* low-density a-InGaZnO$_4$ model with ρ = 5.24 g·cm⁻³, O atom (bonded to 1 Ga and 3 Zn; to 1 Ga and 2 Zn without the defect; 2.87 Å from the defect) at an O vacancy holding one H (charge +1; as H on metal; the missing O was bonded to 1 In, 2 Ga and 1 Zn; nearest metals Ga at 2.0 Å, Ga at 2.0 Å, Zn at 2.1 Å, In at 2.4 Å and Zn at 3.7 Å): DFT-r2SCAN (remark: not checked against measurements; a learned potential made the glass; the structure isn't a minimum in HSE06; without the cell's charged background, about 0.2 eV higher per unit of positive charge; with the core hole its sign may differ) initial-state O 1s core-level binding energy shift relative to the O average in the defect-free film 0.49 eV, initial-state O 1s core-level binding energy shift relative to the same atom in the defect-free structure 0.57 eV